DFT results

HISS + transition-state theory with r²SCAN prefactors gives oxygen vacancy in amorphous In–Ga–O (In:Ga = 1:5) (180-atom supercell, sample 7) (remark: a learned potential made the glass; not checked against measurements) a defect diffusivity at 100 °C in charge state +2, as log10(D in cm²/s) of -18.3, a defect diffusivity at 200 °C in charge state +2, as log10(D in cm²/s) of -14.9, a defect diffusivity at 300 °C in charge state +2, as log10(D in cm²/s) of -12.8 and a defect diffusivity at 400 °C in charge state +2, as log10(D in cm²/s) of -11.4.